Rb2Nb2P2S11 [P21/m] was studied in r2SCAN with spin–orbit coupling, where its SOC-corrected r2SCAN band gap equals 1.37 eV. C16H18N4Na2O12V2 [P-1] was studied in r2SCAN with spin–orbit coupling, where its SOC-corrected r2SCAN band gap equals 1.75 eV. Within r2SCAN with spin–orbit coupling, cubic In2GeF6 [Fm-3m, No. 225] is found to have a SOC-corrected r2SCAN band gap of 3.86 eV. orthorhombic RaSrGa4O8 [Imm2, No. 44] was studied in r2SCAN with spin–orbit coupling, where its SOC-corrected r2SCAN band gap equals 3.75 eV.